formula	symmetry	case	theory	remark	electron effective mass [m_e]
Ga6AlInP8	Pm	+0.8% uniaxial strain along [010]	PBE+D3(BJ)	-	0.11
CdPb6Se2Te5	R3m	-	PBE	-	0.64
TiSnSi2O8	P-4m2	-	PBEsol	doubtful	1.15
ScInAl2N4	P2/m	-	revPBE	doubtful	0.56